Calculated properties

* Na2AlF5 in Immm: DFT (r2SCAN) calculated band gap 7.30 eV
* CoPt6In in P4/mmm: optB88-vdW+SOC (remark: not the ground state) near-Fermi-level density of states (DOS, window half-width ≈ 0.2 eV) 1.079 states/eV per atom, maximum atom-resolved spin moment 1.900 Bohr magnetons, magnitude of the largest atomic orbital magnetic moment 0.052 Bohr magnetons
* Br1 Cs4 F3 in #47: hybrid DFT (HSE06) enthalpy of formation -2.46 eV per atom
* CsRb2Ag3As2 in R-3m, -4.5% biaxial strain in the (0001) plane, other dimensions held: DD-RSH-CAM calculated band gap 2.03 eV
* Pb4 S3 Se2 Sn1 in #139, +2% [110] uniaxial strain, lateral dimensions fixed: N12 strain-induced change in total energy 3.606 meV/atom, σ_uniaxial (tensile > 0) 2.231 GPa
* Ni1 W3 in #223, at the lattice parameters of Cr3Ni: DFT (r2SCAN) near-Fermi-level density of states (DOS, window half-width ≈ 0.2 eV) 0.629 states/eV per atom, maximum atom-resolved spin moment 0.000 Bohr magnetons
* As1 F5 Fr2 O1 in #107, -0.8% strain applied along the [110] axis: hybrid DFT (HSE06) (remark: doubtful) directionally averaged hole effective mass (harmonic mean) 2.820 m_e
* Ni1 Ru2 Sn1 in #123: DFT (LDA) (remark: without LO-TO splitting) top zone-centre optical mode 280 cm⁻¹
* Au1 Pd1 V1 in #47, +1% strain applied along the [001] axis: OFR2 near-Fermi-level density of states (DOS, window half-width ≈ 0.2 eV) 0.748 states/eV per atom
* Fe2 Mo1 Pt3 in #123: DFT (r2SCAN) net magnetization 1.23 Bohr magnetons per atom
* As1 Fr1 K1 Na1 in #164: hybrid DFT (HSE06) elastic constant C33 2.49 GPa, elastic constant C44 2.20 GPa, polycrystalline Poisson's ratio ν (Hill average) 0.192, polycrystalline longitudinal sound velocity 1.793 km s⁻¹, aggregate shear-wave velocity VS 1.107 km s⁻¹, θD from the mean sound velocity 104.8 K
* Ga2 Lu1 O6 Sc1 in #147: mBEEF directionally averaged hole effective mass (harmonic mean) 1.528 m_e